[r2SCAN+rVV10] freestanding ZrO2 membrane with (001) faces and 2 cation layers, derived from the tetragonal P42/nmc polymorph, indexing cell 3.6 Å × 3.6 Å × 5.2 Å, H2O uptake of 2 per 26 Å² per side (remark: not checked against measurements; the film left that phase as it relaxed, and what it became depends on the search): average Bader charge per cation in cation layer 1 from each surface, both sides averaged = 2.71 e
[rev-vdW-DF2] solid phase of Ir4F20, molecular solid in P21/c, primitive cell of 2 formula units, assumed to pack like the corresponding rhodium compound (remark: this method missed its lab check on differences between like compounds; melting and decomposition are ignored; the crystal's vibrations may need more k-points; this functional's sublimation energies depend on the pseudopotentials): log10(p_vap/Pa) at 25 °C = -1.5, log10(p_vap/Pa) at 50 °C = 0.1, log10(p_vap/Pa) at 100 °C = 2.5, log10(p_vap/Pa) at 150 °C = 4.4, T_sub(P_vap = 1 Torr) = 364 K
[r2SCAN+rVV10] C2H6 on a Si(100)-(2×1) slab whose dimers each hold one OH and one H, with all OH on the same side of the row, molecular adsorption, coverage 0.85 nm⁻²: net Bader charge of the adsorbate = 0.00 e, adsorption-induced vacuum level shift = -0.05 eV
[HSE06] quartz (SiO2) (P3221), N_{O}–N_{O}, charge -1, spin 1/2, about C1 symmetry, nucleus: Si with 1 N at 1.63 Å and 3 O at 1.64 to 1.65 Å, 3.56 Å from the atom with the most spin (remark: HSE06, which gave the structure, may spread the hole too far): atomic spin population (Voronoi partitioning) = 0.008 electrons, site-projected net spin of s character (PAW sphere) = -0.001 electrons, net p-electron spin within the atom's projector augmented-wave sphere = 0.001 electrons, N_d↑ − N_d↓ in the atom's PAW sphere = 0.006 electrons
[r2SCAN molecular dynamics] structurally rearranged amorphous Si3N4 surface bearing NH2 and NH groups, one impact of a neutral 25 eV Ar atom, incident along the normal, aimed at a point 0.1 Å from the middle of the widest gap between the top atoms, on a line that passes 1.87 Å from H 2.1 Å below the top and 0.54 Å from N 3.1 Å below the top, slab at 0 K, at the moment of the greatest force on the projectile (remark: the total energy wasn't well conserved; one trajectory, not a mean; a learned potential made the glass): kinetic energy of the projectile = 11.82 eV
[HSE06] 4H-SiC (P63mc), Al on Si's site, 4H polytype, charge 0, spin 1/2, on the hexagonal site of Si, about C1 symmetry, nucleus: Si with 4 C at 1.86 to 1.90 Å, 1.86 Å from the atom with the most spin (remark: the cell is far too small for this state; sensitive to the k-mesh): atomic spin population (Voronoi partitioning) = 0.004 electrons, site-projected net spin of s character (PAW sphere) = -0.002 electrons, net p-electron spin within the atom's projector augmented-wave sphere = 0.002 electrons, N_d↑ − N_d↓ in the atom's PAW sphere = 0.006 electrons
[r2SCAN-D4//ωB97X-D3(BJ)] electron-attachment-induced cleavage of vapor-phase LaBr2(NH2) into neutral LaBr(NH2) and the atomic bromine anion (remark: not checked against measurements): reaction threshold energy from thermochemistry at 0 K = 1.44 eV
[RPBE//rev-vdW-DF2] HfCl4 adsorbed on Hf/N-terminated HfN(100) (remark: the same calculation in rev-vdW-DF2 missed its lab check on binding energies; the program warned about an electronic state): ΔG_ads (harmonic approximation, 200 °C, 10 Pa) = -1.14 eV, ΔG_ads (harmonic approximation, 300 °C, 10 Pa) = -0.85 eV, ΔG_ads (harmonic approximation, 400 °C, 10 Pa) = -0.57 eV
[r2SCAN ΔSCF] amorphous form of InGaZnO4, In atom (neighbours O at 2.03, 2.10, 2.15, 2.40 and 2.53 Å; H at 1.92 Å; nearest metal Zn at 3.00 Å; 1.92 Å from the defect) at interstitial H (charge -1; as H on metal; nearest metals In at 1.9 Å, In at 2.0 Å, Zn at 3.3 Å, Zn at 3.3 Å and Ga at 3.3 Å) (remark: not checked against measurements; a learned potential made the glass; usually not the lowest form at this charge; without the cell's charged background, about 0.2 eV higher per unit of positive charge): In 3d chemical shift in binding energy, referenced to the average of all In sites in the defect-free film = -0.33 eV
[HSE06 on r2SCAN geometries] amorphous multicomponent oxide with In, Ga and Zn cations in a mole ratio of 2:1:1, O atom (bonded to 4 In; 3.24 Å from the defect) at interstitial H (charge -1; as a hydroxyl; nearest metals In at 2.5 Å, In at 2.7 Å, Zn at 2.8 Å, Zn at 2.8 Å and In at 2.9 Å) (remark: such values missed their lab check; a learned potential made the glass; the structure isn't a minimum in HSE06; metals trap two of the electrons, and in HSE06 such forms are almost never as stable as charge +1; includes a lasting rearrangement of the glass): ¹⁷O quadrupolar coupling constant C_Q = -1.18 MHz
[r2SCAN] amorphous multicomponent oxide with In, Ga and Zn cations in a mole ratio of 3:1:1, O atom (neighbours Ga at 1.85 Å (which has 3 O), Zn at 2.03 Å (5 O), In at 2.26 Å (6 O), In at 2.33 Å (5 O); 2.81 Å from the defect) at an O vacancy holding one H (charge +1; as H on metal; the missing O was bonded to 2 In, 1 Ga and 1 Zn; nearest metals Ga at 1.9 Å, In at 2.4 Å, In at 2.5 Å, Zn at 2.6 Å and In at 3.4 Å) (remark: not checked against measurements; a learned potential made the glass; without the cell's charged background, about 0.2 eV higher per unit of positive charge; with the core hole its sign may differ): initial-state O 1s core-level shift (CLS) from the mean O binding energy in the defect-free film = 0.06 eV, change in the atom's initial-state O 1s binding energy on introducing the defect = 0.47 eV
[one-shot HSE06 on r2SCAN+rVV10 orbitals and geometries] free-standing (010) slab of polar orthorhombic (Pca21) HfO2 with 2 cation layers, polar axis ∥ c, surface O-to-F exchange (2 F per O) at a coverage of 2 exchanged O per 26 Å² on each face (remark: not checked against measurements; the film left that phase as it relaxed, and what it became depends on the search; the k-mesh can miss a band edge): IP (average of both sides) = 8.58 eV, E_vac − E_CBM averaged over both faces = 2.02 eV, calculated energy band gap (counting any surface states) = 6.57 eV
[binary-encounter-Bethe (BEB) theory on Hartree-Fock orbitals with an ωB97M-V threshold] gaseous Ru(EtCp)Me(CO), name: carbonyl(ethylcyclopentadienyl)(methyl)ruthenium (remark: not checked against measurements; Hartree-Fock's electronic state may differ from DFT's): maximum total ionisation cross section by electron impact = 26.5 Å², electron impact energy at maximum σ_ion = 78 eV
[ωB97M-V//r2SCAN+rVV10] AlCl3 adsorbed on InP(100)-(2×2), ending in P dimers with one H each, coverage 0.72 per nm², intact (remark: not checked against measurements; counts from the monomer, though the vapour can be largely dimers): energy of adsorption, negative when adsorption is favorable = -1.89 eV
[scalar-relativistic ωB97M-V] isolated neutral Mg–I atom pair, lowest-lying state found, central collision (b = 0), energy in the centre-of-mass frame (remark: not checked against measurements): r_min at 1 eV = 1.977 Å, r_min at 3 eV = 1.864 Å, r_min at 10 eV = 1.642 Å, r_min at 30 eV = 1.357 Å, r_min at 100 eV = 1.029 Å, r_min at 300 eV = 0.783 Å
[PBEsol] LuRh3B2 (P6/mmm) (remark: not checked against measurements): spin-summed Fermi surface area = 24.5 Å⁻², ⟨v_F⟩ = 6.14 ×10⁵ m/s, DOS at E_F = 0.351 states/(eV atom)